{"formula": "Ba2Ti6O13", "sg": "C2/m", "case": "Lu substituting for Ti (site 3 of 3), 1 in 12", "xc": "SOGGA11", "remark": "doubtful: it includes the strain energy of another functional's geometry", "energy of substitution [eV]": -0.71}
{"formula": "Au₃Ag₂", "sg": "#139", "xc": "GGA-PBEsol", "remark": "without LO-TO splitting", "ω_max(Γ) [1/cm]": 162}
{"formula": "Sr2Si", "sg": "Pnma", "case": "(110) surface, 8.6 Å film", "xc": "GGA-PBEsol", "work function φ [eV]": 2.49}
{"formula": "(10-10)-oriented Na₆OTe₂ surface", "sg": "#164", "case": "11.8 Å film", "xc": "HSE", "calculated minimum direct band gap [eV]": 2.129}
{"formula": "Ga₅Al₃Te₃Se₅", "sg": "#156", "case": "bismuth dopant on a selenium site (Bi(Se)) (site 5 of 5), 1 in 15", "xc": "HSE06+D3(BJ)", "calculated largest gap near E_F [eV]": 0.410, "calculated E_LUMO − E_HOMO [eV]": 0.000}
{"formula": "V2WB6", "sg": "P6/mmm", "xc": "r²SCAN", "DOS within ~0.4 eV of E_F [states/eV per atom]": 0.414}
{"formula": "Rb₃PoH", "sg": "#166", "case": "iodine dopant on a polonium site (I(Po)), 1 in 7", "xc": "HSE", "calculated E_LUMO − E_HOMO [eV]": 0.000}
{"formula": "(110)-oriented IrNiO₄ surface", "sg": "#109", "case": "4.4 Å film", "xc": "r²SCAN", "remark": "doubtful: the cell isn't fully relaxed", "ionisation energy [eV]": 6.48}
{"formula": "SrAg₄", "sg": "#139", "xc": "DFT-LDA", "remark": "doubtful: it includes the strain energy of another functional's geometry", "E_f [eV/atom]": -0.08}
{"formula": "Zr₄Zn₂O", "sg": "#2", "xc": "HSE12s", "calculated energy gap [eV]": 0.00}
{"formula": "(110)-oriented Mn₂CoZn surface", "sg": "#216", "case": "6.0 Å film", "xc": "GGA-PBEsol", "remark": "doubtful", "average nearest-neighbour interatomic distance [Å]": 2.363, "height difference between the highest and lowest nuclei in the film [Å]": 4.492, "minimum nearest-neighbour distance [Å]": 2.197}
{"formula": "Ga₃AlAs₃Sb", "sg": "#160", "xc": "HSE", "E_f [eV/atom]": -0.42}
{"formula": "scrutinyite (PbO₂)", "case": "(010)-oriented surface, 5.9 Å film", "xc": "GGA-PBEsol", "surface formation energy [J m⁻²]": 0.97}
{"formula": "RbCrSnSe₄", "sg": "#6", "case": "bismuth dopant on a tin site (Bi(Sn)), 1 in 4", "xc": "r2SCAN+rVV10", "total spin magnetic moment of the cell [μ_B]": 11, "max. atomic spin moment m_s [μ_B]": 2.991}
{"formula": "MgCd₃SeTe₃", "sg": "#38", "case": "bromine dopant on a selenium site (Br(Se)), 1 in 4", "xc": "SOGGA11", "calculated largest gap near E_F [eV]": 1.891, "calculated E_LUMO − E_HOMO [eV]": 0.000}
{"formula": "(100)-oriented Ti₂TaAl₉ surface", "sg": "#12", "case": "20.5 Å film", "xc": "BEEF-vdW", "work function φ [eV]": 4.44}
{"formula": "(010)-oriented Ir₃Zn₇ surface", "sg": "#12", "case": "7.7 Å film", "xc": "GGA-PBEsol", "surface formation energy [J m⁻²]": 1.73}
{"formula": "Ba₄GaTaO₈", "sg": "#65", "case": "chlorine dopant on an oxygen site (Cl(O)) (next to 1 Ga and 1 Ta), 1 in 24", "xc": "HSE", "calculated largest gap near E_F [eV]": 4.561, "calculated E_LUMO − E_HOMO [eV]": 0.000}
{"formula": "Hf₃Te₂", "sg": "#139", "xc": "r2SCAN+rVV10", "DOS within ~0.4 eV of E_F [states/eV per atom]": 0.515}
{"formula": "(10-10)-oriented CoPd surface", "sg": "#164", "case": "6.8 Å film", "xc": "HSE", "remark": "doubtful", "work function φ [eV]": 4.67}
{"formula": "Sc₆IrTe₂", "sg": "#157", "case": "chlorine dopant on a tellurium site (Cl(Te)), 1 in 12", "xc": "GGA-PBEsol", "energy of substitution [eV]": 0.76}
{"formula": "Mo₂Cr₂CN₃", "sg": "#156", "case": "vanadium dopant on a chromium site (site 1 of 2), 25% V", "xc": "r²SCAN", "a [Å]": 2.796, "c-axis lattice parameter [Å]": 10.90, "average nearest-neighbor distance at the 6-coordinate dopant site [Å]": 2.096, "atomic volume change ΔΩ/Ω_0 [%]": 0.967}
{"formula": "LaRh2CoB", "sg": "P4/mmm", "xc": "GGA-PBEsol", "a [Å]": 4.212, "c-axis lattice parameter [Å]": 4.052}
{"formula": "La2Zn7Ga", "sg": "P-4m2", "case": "neutral Zn vacancy (site 5 of 5), 30-atom cell", "xc": "r²SCAN", "DOS within ~0.4 eV of E_F [states/eV per atom]": 0.568}